Simulation summary

With r2SCAN+D3(BJ), we obtain for C6H8N3O5Re (space group P-1) (at 2 GPa) a largest Re–ligand distance in the first coordination shell of 1.738 Å and a volume change of -9.102 %.
With r2SCAN+D3(BJ), we obtain for monoclinic ReSSe5W2 (space group No. 8) (ε_biax = -1.5% in the (001) plane) a largest Re–ligand distance in the first coordination shell of 2.528 Å and a strain component in the direction normal to (001) of 1.118 %.
With r2SCAN, we obtain for orthorhombic Mo3ReSn4W4 (space group No. 38) (ε_biax = -1.5% in the (100) plane) a largest Re–ligand distance in the first coordination shell of 3.173 Å and a strain component in the direction normal to (100) of 0.947 %.
Calculations on monoclinic Nb2Re2S7Te (space group No. 6) (uniaxially strained by +1% along [010]) with HSE06+D3 yield a largest Re–ligand distance in the first coordination shell of 2.659 Å and a mean transverse strain ε_trans of -0.169 %.
With r2SCAN, we obtain for orthorhombic Re3Ru (space group No. 44) (uniaxially strained by -1.2% along [001]) a largest Re–ligand distance in the first coordination shell of 2.756 Å and a mean transverse strain ε_trans of 0.331 %.
Calculations on orthorhombic O4Rb3Re (space group No. 44) (uniaxially strained by +1.2% along [001]) with PBEsol yield a largest Re–ligand distance in the first coordination shell of 1.820 Å and a mean transverse strain ε_trans of -0.179 %.
With r2SCAN, we obtain for triclinic Cr10ReW (space group No. 2) (ε_biax = +2% in the (001) plane) a largest Re–ligand distance in the first coordination shell of 2.951 Å and a strain component in the direction normal to (001) of -1.492 %.